Calculated properties

At the r2SCAN+rVV10 level, Sc₂GeTe₄ in C2/m, #12 (temperature: 300) shows a maximum directional lattice thermal conductivity at room temperature from the Boltzmann transport equation with r2SCAN of 1.93 W m⁻¹ K⁻¹, an average lattice thermal conductivity κL at room temperature without isotope scattering (Boltzmann transport equation, r2SCAN) of 1.46 W m⁻¹ K⁻¹, a four-phonon scattering rate of heat-carrying phonons normalized to their total rate at room temperature (Boltzmann equation, r2SCAN functional) of 15.0 %, a phonon mean free path at which the normalized cumulative κL reaches 0.5 (BTE with r2SCAN, T = 300 K) of 17.2 nm, a phononic thermal conductivity κph parallel to the crystallographic a axis at room temperature from the BTE at the r2SCAN level of 1.08 W m⁻¹ K⁻¹ and a lattice thermal conductivity along the b axis at room temperature (BTE, r2SCAN) of 1.93 W m⁻¹ K⁻¹.

According to r2SCAN meta-GGA, Ti₆SiN₄ in Cmcm, #63 has a bulk resistivity at room temperature of 62.0 μΩ-cm.

According to r2SCAN+rVV10, Bi₄Sb₃Te in Pm, #6 has a theoretical density of 8.47 g/cc, an energy above the convex hull of competing phases of 53 meV atom⁻¹, a cohesive energy Ec of 2.65 eV per atom and a density of states at the Fermi level of 0.51 per eV per atom.

According to r2SCAN+rVV10, CaB₂C₆ in Amm2, #38 has a G of 85 GPa and a Young's modulus E of 213 GPa.

According to r2SCAN meta-GGA, the (131) surface of LaNi3In6 in Pmmn (no spin) has an E_vac − EF of 4.01 eV.

According to r2SCAN+rVV10 with the gap of HSE06, with independent particles, Zn₂VO₄ in P4₁22, #91 has a thin-film extinction coefficient (k) at λ = 365 nm of 0.32 and a Re(ñ) of the film at 365 nm of 2.01.

According to DFT (PBEsol), orthorhombic MgSiN₂ has a formation enthalpy of -1.28 eV per atom.

According to r2SCAN, for the best-conducting or the mean polarisation, HfTa₄B₆ in Cmmm, #65 (remark: above a zero of ε1 at 2.38 eV that is too damped to count) has a lowest plasmon energy for the most conductive or the average polarisation of 23.00 eV.

At the HSE06 hybrid DFT level, Li₄PbO₄ in Cmcm, #63 shows a theoretical direct band gap of 3.00 eV.

According to r2SCAN meta-GGA, Ti2TaGe2 in P4/mbm has a magnetic moment per atom of 0.00 Bohr magnetons per atom.

At the r2SCANh level, BaAuO₂ in C2/m, #12 (remark: without LO-TO splitting) shows a highest optical phonon frequency at Γ of 619 1/cm.

According to Eliashberg theory (on r2SCAN's linear response, with PBEsol's spin-orbit correction), Sc₂IrIn in P4/mmm, #123 has a Sommerfeld coefficient γ (r2SCAN, SOC-corrected where applicable) of 6.38 mJ/(mol K²), a Tc (anisotropic Eliashberg, r2SCAN, any SOC correction included) of 0.4 K, an electron-phonon mass enhancement parameter λ at the r2SCAN level, after any spin-orbit coupling correction of 0.38, a r2SCAN superconducting transition temperature from isotropic Eliashberg theory including any spin-orbit correction of 0.0 K, a product λ⟨ω²⟩ of EPC constant and mean square phonon frequency of 121 meV² and a logarithmic average phonon frequency ω_log in r2SCAN, including any spin-orbit correction of 11.9 meV.